Calculated properties

r2SCAN+rVV10 gives the reaction C-H* + ZnEt2 → C-ZnEt* + C2H6 (ligand exchange on a hydrogen-ended surface) on diamond(111) slab whose top C atoms each bear a single H (surface supercell of 0.88 nm²) a Bader net atomic charge on the reacting H atom, transition state of 0.08 e and a Bader net atomic charge on the reacting Zn atom, transition state of 0.89 e. r2SCAN+rVV10 gives the etch step *SbH2 + *SbH → *Sb + SbH3(g) (SbH3 forming from SbH2 and a neighbouring SbH; once the site has reacted with 3 HCl) on GaSb(110) (clean surface) (in-plane cell area of 1.58 nm²) (remark: the path doesn't form the gaseous product; charges from the smooth valence density) a partial charge (Bader) on the reacting hydrogen at the transition state of -0.34 e.